First-principles data

With transition-state theory on rev-vdW-DF2//r²SCAN+rVV10, we obtain for the reaction Si4H10(g) → Si2H5* + Si2H5* (dissociative adsorption; the two halves go to facing atoms of two dimer rows) at whichever two nearby dimer atoms give the lowest path (bare Si and bare Si) on clean Si(001)-(2×1) surface (2.36 nm² cell) (remark: r2SCAN+rVV10 missed its lab check on barriers; a lower path may exist; a state with two lone dangling bonds may have a lower, spin-polarized form) a log10 of the rate constant of crossing the barrier in s⁻¹ (from the adsorbed state, 400 °C) of 9.5, a log10 of the rate constant of crossing the barrier in s⁻¹ (from the adsorbed state, 600 °C) of 10.2, a log10 of the rate constant of crossing the barrier in s⁻¹ (from the adsorbed state, 800 °C) of 10.6 and a log10 of the rate constant of crossing the barrier in s⁻¹ (from the adsorbed state, 1000 °C) of 10.9.